DFT results

Calculations on an O atom (neighbours Ga at 1.91 Å (which has 5 O), Zn at 2.01 Å (5 O), In at 2.08 Å (4 O); 2.61 Å from the defect) at an O vacancy (charge 0; the missing O was bonded to 2 In, 1 Ga and 1 Zn; nearest metals In at 1.8 Å, Zn at 1.9 Å, Ga at 2.2 Å, In at 2.7 Å and Zn at 3.2 Å) in non-crystalline InGaZnO4 (1 eV smearing, energy calibration from the experimental ZnO peak position) with LAK with a full core hole on r2SCAN geometries (remark: such values missed their lab check; a learned potential made the glass) yield an O K-edge XANES onset energy at σ = 0.25 Mb of 531.19 eV, a center of gravity of the O K-edge absorption from 528 to 548 eV of 538.44 eV, an O K-edge XANES peak energy (peak 1 of 3) of 533.5 eV, a hν at the 2nd of 3 O K-edge absorption maxima of 539.6 eV and an O K-edge photoabsorption peak location (no. 3 of 3) of 545.5 eV.